Relaxed structures from a DFT study of these cases:
- interstitial N in Al3Lu (Pm-3m)
- interstitial N next to a vacancy of Lu in Al3Lu (Pm-3m)
- interstitial N next to a vacancy of Al in Al3Lu (Pm-3m)

They can include metastable forms and reference structures, such as a clean host or a free molecule. Learned potentials proposed many of the starting structures, and made any amorphous part.

A periodic cell (Al162Lu54N), relaxed in r2SCAN:
217
Lattice="12.482 0 12.482 0 12.482 12.482 -12.482 -12.482 0" pbc="T T T"
Lu -8.322 -8.322 -0.002
Al -6.241 -6.241 0.003
Lu -4.16 -4.16 -0.002
Al -8.332 -10.388 2.08
Al -10.388 -8.332 2.08
Al -6.243 -8.325 2.08
Al -8.325 -6.243 2.08
Al -4.157 -6.239 2.08
Al -6.239 -4.157 2.08
Al -2.094 -4.15 2.08
Al -4.15 -2.094 2.08
Al 0 -2.034 2.08
Al -2.034 0 2.08
N 0 0 2.08
Al 2.034 0 2.08
Al 0 2.034 2.08
Al -6.248 -10.403 4.159
Lu -8.322 -8.322 4.162
Lu -4.163 -8.319 4.16
Al -10.403 -6.248 4.159
Al -6.241 -6.241 4.157
Al -2.079 -6.234 4.159
Lu -8.319 -4.163 4.16
Lu -4.16 -4.16 4.162
Lu 0 -4.135 4.158
Al -6.234 -2.079 4.159
Al -2.088 -2.088 4.183
Al 2.088 -2.088 4.183
Lu -4.135 0 4.158
Lu 4.135 0 4.158
Al -2.088 2.088 4.183
Al 2.088 2.088 4.183
Lu 0 4.135 4.158
Lu 0 0 4.311
Al -4.164 -10.399 6.233
Al -6.242 -8.319 6.241
Al -2.083 -8.318 6.233
Al -8.319 -6.242 6.241
Al -4.163 -6.24 6.241
Al 0 -6.233 6.238
Al -10.399 -4.164 6.233
Al -6.24 -4.163 6.241
Al -2.077 -4.161 6.249
Al 2.077 -4.161 6.249
Al -8.318 -2.083 6.233
Al -4.161 -2.077 6.249
Al 4.161 -2.077 6.249
Al -6.233 0 6.238
Al 6.233 0 6.238
Al -4.161 2.077 6.249
Al 4.161 2.077 6.249
Al -2.077 4.161 6.249
Al 2.077 4.161 6.249
Al 0 6.233 6.238
Al 0 -2.106 6.298
Al -2.106 0 6.298
Al 2.106 0 6.298
Al 0 2.106 6.298
Al -6.241 -10.399 8.321
Lu -4.162 -8.32 8.317
Al -10.399 -6.241 8.321
Al -6.241 -6.241 8.321
Al -2.083 -6.241 8.321
Lu -8.32 -4.162 8.317
Lu -4.162 -4.162 8.326
Lu 0 -4.17 8.34
Lu 4.162 -4.162 8.326
Al -6.241 -2.083 8.321
Al -2.083 -2.083 8.344
Al 2.083 -2.083 8.344
Lu -4.17 0 8.34
Lu 0 0 8.338
Lu 4.17 0 8.34
Al -2.083 2.083 8.344
Al 2.083 2.083 8.344
Lu -4.162 4.162 8.326
Lu 0 4.17 8.34
Lu 4.162 4.162 8.326
Al -4.161 -10.405 10.393
Al -6.24 -8.319 10.402
Al -2.077 -8.321 10.393
Al -8.319 -6.24 10.402
Al -4.163 -6.242 10.402
Al 0 -6.249 10.404
Al -10.405 -4.161 10.393
Al -6.242 -4.163 10.402
Al -2.083 -4.164 10.41
Al 2.083 -4.164 10.41
Al -8.321 -2.077 10.393
Al -4.164 -2.083 10.41
Al 0 -2.083 10.415
Al 4.164 -2.083 10.41
Al -6.249 0 10.404
Al -2.083 0 10.415
Al 2.083 0 10.415
Al 6.249 0 10.404
Al -4.164 2.083 10.41
Al 0 2.083 10.415
Al 4.164 2.083 10.41
Al -2.083 4.164 10.41
Al 2.083 4.164 10.41
Al 0 6.249 10.404
Al -2.088 -10.394 12.46
Lu 0 -8.347 12.485
Al -2.079 -6.248 12.484
Al 2.079 -6.248 12.484
Lu -4.163 -4.163 12.482
Lu 0 -4.17 12.487
Lu 4.163 -4.163 12.482
Al -10.394 -2.088 12.46
Al -6.248 -2.079 12.484
Al -2.082 -2.082 12.488
Al 2.082 -2.082 12.488
Al 6.248 -2.079 12.484
Lu -8.347 0 12.485
Lu -4.17 0 12.487
Lu 0 0 12.488
Lu 4.17 0 12.487
Lu 8.347 0 12.485
Al -6.248 2.079 12.484
Al -2.082 2.082 12.488
Al 2.082 2.082 12.488
Al 6.248 2.079 12.484
Lu -4.163 4.163 12.482
Lu 0 4.17 12.487
Lu 4.163 4.163 12.482
Lu 8.322 4.16 12.48
Al -2.079 6.248 12.484
Al 2.079 6.248 12.484
Al 6.241 6.241 12.486
Lu 0 8.347 12.485
Lu 4.16 8.322 12.48
Al 0 -6.265 14.562
Al -2.084 -4.163 14.562
Al 2.084 -4.163 14.562
Al -4.163 -2.084 14.562
Al 0 -2.086 14.562
Al 4.163 -2.084 14.562
Al -6.265 0 14.562
Al -2.086 0 14.562
Al 2.086 0 14.562
Al 6.265 0 14.562
Al -4.163 2.084 14.562
Al 0 2.086 14.562
Al 4.163 2.084 14.562
Al 8.332 2.094 14.562
Al -2.084 4.163 14.562
Al 2.084 4.163 14.562
Al 6.243 4.157 14.562
Al 10.388 4.15 14.562
Al 4.157 6.243 14.562
Al 8.325 6.239 14.562
Al 0 6.265 14.562
Al 2.094 8.332 14.562
Al 6.239 8.325 14.562
Al 4.15 10.388 14.562
Lu 0 -4.17 16.638
Al -2.082 -2.082 16.637
Al 2.082 -2.082 16.637
Lu -4.17 0 16.638
Lu 0 0 16.636
Lu 4.17 0 16.638
Al -2.082 2.082 16.637
Al 2.082 2.082 16.637
Al 6.248 2.079 16.641
Lu 0 4.17 16.638
Lu 4.163 4.163 16.642
Lu 8.322 4.16 16.645
Al 2.079 6.248 16.641
Al 6.241 6.241 16.639
Al 10.403 6.234 16.641
Lu 4.16 8.322 16.645
Lu 8.319 8.319 16.642
Al 6.234 10.403 16.641
Al 0 -2.083 18.71
Al -2.083 0 18.71
Al 2.083 0 18.71
Al 0 2.083 18.71
Al 4.164 2.083 18.715
Al 2.083 4.164 18.715
Al 6.242 4.163 18.723
Al 4.163 6.242 18.723
Al 8.319 6.24 18.723
Al 6.24 8.319 18.723
Al 10.399 8.318 18.715
Al 8.318 10.399 18.715
Lu 0 -4.17 20.785
Al -2.083 -2.083 20.781
Al 2.083 -2.083 20.781
Lu -4.17 0 20.785
Lu 0 0 20.787
Lu 4.17 0 20.785
Al -2.083 2.083 20.781
Al 2.083 2.083 20.781
Al 6.241 2.083 20.803
Lu 0 4.17 20.785
Lu 4.162 4.162 20.799
Al 2.083 6.241 20.803
Al 6.241 6.241 20.803
Al 10.399 6.241 20.803
Lu 8.32 8.32 20.799
Al 6.241 10.399 20.803
Al 0 -2.106 22.827
Al -2.106 0 22.827
Al 2.106 0 22.827
Al 0 2.106 22.827
Al 4.161 2.077 22.875
Al 2.077 4.161 22.875
Al 6.24 4.163 22.884
Al 4.163 6.24 22.884
Al 8.319 6.242 22.884
Al 6.242 8.319 22.884
Al 10.405 8.321 22.875
Al 8.321 10.405 22.875
Lu 0 0 24.814
Al 2.088 2.088 24.942
Al 10.394 10.394 24.942

A periodic cell (Al162Lu53N), relaxed in r2SCAN:
216
Lattice="12.482 0 12.482 0 12.482 12.482 -12.482 -12.482 0" pbc="T T T"
Al -10.469 -10.469 0
Lu -8.323 -8.321 0
Al 0 -1.952 1.967
Al 0 2.013 2.013
Al -10.427 -12.446 2.055
Al -6.243 -8.319 2.08
Al -6.233 -4.157 2.076
Al -4.142 -2.064 2.088
Al -2.088 -2.064 4.142
Lu -8.315 -12.477 4.167
Al -6.241 -10.396 4.162
Lu -8.329 -8.323 4.153
Lu -4.161 -8.317 4.161
Al -6.24 -6.239 4.156
Lu -8.32 -4.162 4.162
Lu -4.154 -4.152 4.154
Lu 0 0.003 4.159
Al -2.074 2.076 4.153
Al 2.074 2.076 4.153
Lu 0 4.161 4.159
Al -6.241 -12.479 6.241
Al -8.32 -10.396 6.241
Al -4.162 -10.396 6.241
Al -10.402 -8.319 6.239
Al -6.241 -8.321 6.241
Al -2.08 -8.319 6.243
Al -8.326 -6.239 6.242
Al -4.156 -6.239 6.24
Al -10.406 -4.157 6.249
Al -6.241 -4.154 6.241
Al -2.076 -4.157 6.233
Al 2.076 -4.157 6.233
Al -4.156 -2.078 6.242
Al 0 -2.081 6.216
Al 4.156 -2.078 6.242
Al -2.084 -0.001 6.235
Al 2.084 -0.001 6.235
Al 0 2.081 6.233
Al 0 6.244 6.248
Lu -4.167 -12.477 8.315
Al -6.241 -10.396 8.32
Lu -8.321 -8.317 8.321
Lu -4.153 -8.323 8.329
Lu 0 -8.321 8.323
Al -6.242 -6.239 8.326
Al -2.078 -6.239 8.321
Al 2.078 -6.239 8.321
Lu -8.328 -4.152 8.328
Lu -4.162 -4.162 8.32
Lu 0 -4.158 8.315
Al -10.394 -2.064 8.34
Al -6.24 -2.078 8.326
Al -2.085 -2.081 8.32
Al 2.085 -2.081 8.32
Al 6.24 -2.078 8.326
Lu -4.161 0.003 8.321
Lu 0 -0.004 8.31
Lu 4.161 0.003 8.321
Al -2.083 2.078 8.319
Al 2.083 2.078 8.319
Lu 0 4.149 8.315
Al -2.073 6.243 8.325
Al 2.073 6.243 8.325
Lu 0 8.341 8.356
Al -2.055 -12.446 10.427
Al -6.239 -8.319 10.402
Al -2.07 -8.333 10.412
Al 2.07 -8.333 10.412
Al -4.161 -6.239 10.404
Al 0 -6.246 10.4
Al 4.161 -6.239 10.404
Al -6.249 -4.157 10.406
Al -2.082 -4.161 10.4
Al 2.082 -4.161 10.4
Al 6.249 -4.157 10.406
Al -8.34 -2.064 10.394
Al -4.162 -2.081 10.397
Al 0 -2.083 10.396
Al 4.162 -2.081 10.397
Al -6.247 -0.001 10.398
Al -2.082 -0.005 10.4
Al 2.082 -0.005 10.4
Al 6.247 -0.001 10.398
Al -8.329 2.076 10.408
Al -4.163 2.078 10.399
Al 0 2.07 10.4
Al 4.163 2.078 10.399
Al 8.329 2.076 10.408
Al -2.081 4.149 10.401
Al 2.081 4.149 10.401
Al -4.157 6.243 10.41
Al 0 6.205 10.388
Al 4.157 6.243 10.41
Al -2.075 8.327 10.407
Al 2.075 8.327 10.407
Al 0 -10.469 10.469
Lu 0 -8.319 12.482
Al -2.082 -6.246 12.482
Al 2.082 -6.246 12.482
Lu -4.167 -4.158 12.482
Lu 0 -4.165 12.482
Lu 4.167 -4.158 12.482
Al -6.266 -2.081 12.482
Al -2.086 -2.083 12.482
Al 2.086 -2.083 12.482
Al 6.266 -2.081 12.482
Al -10.515 -1.952 12.482
Al 10.515 -1.952 12.482
Lu -8.323 0.003 12.482
Lu -4.172 -0.004 12.482
Lu 0 -0.007 12.482
Lu 4.172 -0.004 12.482
Lu 8.323 0.003 12.482
Al 10.469 2.013 12.482
Al -6.249 2.081 12.482
Al -2.082 2.07 12.482
Al 2.082 2.07 12.482
Al 6.249 2.081 12.482
Lu -4.167 4.149 12.482
Lu 0 4.148 12.482
Lu 4.167 4.149 12.482
Lu 8.323 4.161 12.482
Al -6.234 6.244 12.482
Al -2.094 6.205 12.482
Al 2.094 6.205 12.482
Al 6.234 6.244 12.482
Lu 0 8.219 12.482
Lu -4.126 8.341 12.482
Lu 4.126 8.341 12.482
N 0 10.529 12.482
Al 10.427 0.036 14.537
Al -2.07 -8.333 14.552
Al 2.07 -8.333 14.552
Al -4.161 -6.239 14.56
Al 0 -6.246 14.564
Al 4.161 -6.239 14.56
Al -2.082 -4.161 14.564
Al 2.082 -4.161 14.564
Al -4.162 -2.081 14.567
Al 0 -2.083 14.568
Al 4.162 -2.081 14.567
Al -6.247 -0.001 14.566
Al -2.082 -0.005 14.564
Al 2.082 -0.005 14.564
Al 6.247 -0.001 14.566
Al -8.329 2.076 14.556
Al -4.163 2.078 14.565
Al 0 2.07 14.564
Al 4.163 2.078 14.565
Al 8.329 2.076 14.556
Al -2.081 4.149 14.563
Al 2.081 4.149 14.563
Al 6.243 4.163 14.562
Al -4.157 6.243 14.555
Al 0 6.205 14.576
Al 4.157 6.243 14.555
Al -2.075 8.327 14.557
Al 2.075 8.327 14.557
Al 6.233 8.325 14.558
Al 4.142 10.418 14.57
Al -2.078 -6.239 16.643
Al 2.078 -6.239 16.643
Lu 0 -4.158 16.649
Al -6.24 -2.078 16.638
Al -2.085 -2.081 16.644
Al 2.085 -2.081 16.644
Al 6.24 -2.078 16.638
Lu -4.161 0.003 16.643
Lu 4.161 0.003 16.643
Lu 8.315 0.005 16.649
Al -2.083 2.078 16.645
Al 2.083 2.078 16.645
Al 6.241 2.086 16.644
Lu 0 4.149 16.649
Lu 4.161 4.165 16.643
Lu 8.329 4.159 16.635
Al -2.073 6.243 16.639
Al 2.073 6.243 16.639
Al 6.24 6.243 16.638
Lu 0 8.341 16.608
Lu 4.154 8.33 16.636
Lu 8.32 8.32 16.644
Al 2.088 10.418 16.624
Lu 0 -0.004 16.654
Al -4.156 -2.078 18.722
Al 0 -2.081 18.748
Al 4.156 -2.078 18.722
Al -2.084 -0.001 18.729
Al 2.084 -0.001 18.729
Al 6.241 0.003 18.723
Al 0 2.081 18.731
Al 4.162 2.086 18.723
Al 8.32 2.086 18.723
Al 2.08 4.163 18.725
Al 6.241 4.161 18.723
Al 10.402 4.163 18.721
Al 0 6.244 18.716
Al 4.156 6.243 18.723
Al 8.326 6.243 18.724
Al 6.241 8.328 18.723
Al 10.406 8.325 18.731
Lu 0 0.003 20.805
Lu 4.167 0.005 20.797
Al -2.074 2.076 20.811
Al 2.074 2.076 20.811
Al 6.241 2.086 20.802
Lu 4.153 4.159 20.811
Lu 8.321 4.165 20.803
Al 6.242 6.243 20.808
Lu 4.162 8.32 20.802
Lu 8.328 8.33 20.81
Al 10.394 10.418 20.822
Al 2.055 0.036 22.909
Al 6.239 4.163 22.884
Al 8.34 10.418 22.876
Al 0 -1.952 22.997

A periodic cell (Al161Lu54N), relaxed in r2SCAN:
216
Lattice="12.482 0 12.482 0 12.482 12.482 -12.482 -12.482 0" pbc="T T T"
Al -6.24 -6.241 0
Al -10.552 -12.314 2.08
Al -8.299 -10.372 2.08
Al -10.398 -8.376 2.08
Al -2.09 -4.148 2.08
Al -4.112 -2.092 2.08
N 0 -0.189 2.08
Lu -4.114 0.005 4.141
Lu 4.114 0.005 4.141
Al -6.248 -10.404 4.155
Lu -8.313 -8.317 4.163
Lu -4.16 -8.319 4.162
Al -10.401 -6.249 4.155
Al -6.24 -6.241 4.16
Al -2.08 -6.238 4.16
Lu -8.316 -4.16 4.16
Lu -4.162 -4.166 4.163
Lu 0 -4.15 4.17
Al -6.226 -2.075 4.155
Al -2.091 -2.104 4.199
Al 2.091 -2.104 4.199
Al -2.08 2.104 4.203
Al 2.08 2.104 4.203
Lu 0 4.148 4.159
Lu 0 -0.014 4.28
Al -6.241 -8.321 6.24
Al -8.317 -6.241 6.241
Al -4.162 -6.241 6.243
Al 0 -6.24 6.243
Al -10.399 -4.164 6.233
Al -6.239 -4.161 6.242
Al -8.316 -2.082 6.232
Al -4.16 -2.075 6.246
Al 4.16 -2.075 6.246
Al -6.229 0.002 6.232
Al 6.229 0.002 6.232
Al -4.151 2.077 6.242
Al 4.151 2.077 6.242
Al -2.08 4.168 6.248
Al 2.08 4.168 6.248
Al 0 6.238 6.24
Al -2.081 -4.163 6.252
Al 2.081 -4.163 6.252
Al 0 -2.11 6.297
Al -2.104 -0.003 6.294
Al 2.104 -0.003 6.294
Al 0 2.105 6.265
Lu -4.164 -8.322 8.317
Al -10.398 -6.242 8.32
Al -6.241 -6.24 8.321
Al -2.084 -6.242 8.323
Lu -8.319 -4.16 8.317
Lu -4.163 -4.16 8.326
Lu 0 -4.171 8.339
Lu 4.163 -4.16 8.326
Al -6.241 -2.082 8.321
Al -2.083 -2.082 8.341
Al 2.083 -2.082 8.341
Al 6.241 -2.082 8.321
Lu -4.172 0 8.34
Lu 0 0.003 8.328
Lu 4.172 0 8.34
Al -6.241 2.082 8.321
Al -2.085 2.081 8.339
Al 2.085 2.081 8.339
Al 6.241 2.082 8.321
Lu -4.164 4.16 8.326
Lu 0 4.166 8.331
Lu 4.164 4.16 8.326
Al -4.151 -10.405 10.4
Al 0 -10.377 10.378
Al -2.08 -8.314 10.395
Al 2.08 -8.314 10.395
Al -8.32 -6.241 10.4
Al -4.165 -6.241 10.402
Al 0 -6.244 10.403
Al -10.401 -4.163 10.391
Al -6.243 -4.161 10.401
Al -2.083 -4.164 10.41
Al 2.083 -4.164 10.41
Al -8.322 -2.075 10.396
Al -4.166 -2.082 10.411
Al 0 -2.083 10.414
Al 4.166 -2.082 10.411
Al 8.322 -2.075 10.396
Al -6.253 0.002 10.411
Al -2.082 0 10.413
Al 2.082 0 10.413
Al 6.253 0.002 10.411
Al -4.161 2.081 10.41
Al 0 2.081 10.409
Al 4.161 2.081 10.41
Al -6.241 4.161 10.403
Al -2.082 4.162 10.408
Al 2.082 4.162 10.408
Al 6.241 4.161 10.403
Al 0 6.242 10.4
Al -2.08 -10.378 12.44
Al -10.391 -2.104 12.444
Lu 0 -8.334 12.484
Al -2.081 -6.249 12.488
Al 2.081 -6.249 12.488
Lu -4.166 -4.16 12.483
Lu 0 -4.174 12.49
Lu 4.166 -4.16 12.483
Al -6.256 -2.075 12.488
Al -2.082 -2.082 12.488
Al 2.082 -2.082 12.488
Al 6.256 -2.075 12.488
Lu -8.368 0.005 12.501
Lu -4.17 -0.002 12.488
Lu 0 0 12.489
Lu 4.17 -0.002 12.488
Lu 8.368 0.005 12.501
Al -6.248 2.078 12.487
Al -2.082 2.081 12.488
Al 2.082 2.081 12.488
Al 6.247 2.078 12.487
Lu -8.313 4.165 12.479
Lu -4.16 4.163 12.481
Lu 0 4.167 12.486
Lu 4.16 4.163 12.481
Lu 8.313 4.165 12.479
Al -2.08 6.244 12.483
Al 2.08 6.244 12.483
Al 6.24 6.241 12.482
Lu -4.162 8.316 12.479
Lu 0 8.332 12.473
Lu 4.162 8.316 12.479
Al 0 -6.28 14.562
Al -4.151 -6.245 14.562
Al 4.151 -6.245 14.562
Al -6.245 -4.154 14.562
Al -2.084 -4.162 14.562
Al 2.084 -4.162 14.562
Al 6.245 -4.154 14.562
Al -4.163 -2.084 14.562
Al 0 -2.087 14.562
Al 4.163 -2.084 14.562
Al -6.272 -0.001 14.562
Al -2.087 0 14.562
Al 2.087 0 14.562
Al 6.272 -0.001 14.562
Al 10.552 0.168 14.562
Al -4.165 2.083 14.562
Al 0 2.086 14.562
Al 4.165 2.083 14.562
Al 8.299 2.111 14.562
Al 10.398 4.106 14.562
Al -6.234 4.161 14.562
Al -2.083 4.16 14.562
Al 2.083 4.16 14.562
Al 6.234 4.161 14.562
Al -4.157 6.239 14.562
Al 4.157 6.239 14.562
Al 0 6.261 14.562
Al 2.09 8.334 14.562
Al 0 10.369 14.562
Al 4.112 10.39 14.562
Lu 0 -4.174 16.635
Al -2.082 -2.082 16.637
Al 2.082 -2.082 16.637
Lu -4.17 -0.002 16.636
Lu 0 0 16.636
Lu 4.17 -0.002 16.636
Al -2.082 2.081 16.637
Al 2.082 2.081 16.637
Al 6.248 2.078 16.637
Lu 0 4.167 16.639
Lu 4.16 4.163 16.644
Lu 8.313 4.165 16.645
Al 2.08 6.244 16.642
Al 6.24 6.241 16.642
Al 10.401 6.233 16.637
Lu 4.162 8.316 16.645
Lu 8.316 8.322 16.642
Al 6.226 10.407 16.637
Al 0 -2.083 18.71
Al -2.082 0 18.711
Al 2.082 0 18.711
Al -4.161 2.081 18.715
Al 0 2.081 18.715
Al 4.161 2.081 18.715
Al -2.082 4.162 18.717
Al 2.082 4.162 18.717
Al 6.241 4.161 18.722
Al 4.162 6.241 18.725
Al 8.317 6.241 18.723
Al 6.239 8.321 18.724
Al 10.399 8.318 18.715
Al 8.316 10.4 18.714
Lu 0 -4.171 20.786
Al -2.083 -2.082 20.784
Al 2.083 -2.082 20.784
Lu -4.172 0 20.784
Lu 0 0.003 20.796
Lu 4.172 0 20.784
Al -2.085 2.081 20.785
Al 2.085 2.081 20.785
Lu 0 4.166 20.793
Lu 4.164 4.16 20.799
Al 2.084 6.24 20.805
Al 6.241 6.242 20.803
Al 10.398 6.24 20.802
Lu 8.319 8.322 20.799
Al 0 -2.11 22.828
Al -2.104 -0.003 22.83
Al 2.104 -0.003 22.83
Al 4.151 2.077 22.882
Al 4.165 6.241 22.884
Al 8.32 6.241 22.882
Al 6.243 8.321 22.883
Al 10.401 8.319 22.873
Lu 0 -0.014 24.845
Al 2.08 2.104 24.922
Al 10.391 10.378 24.926
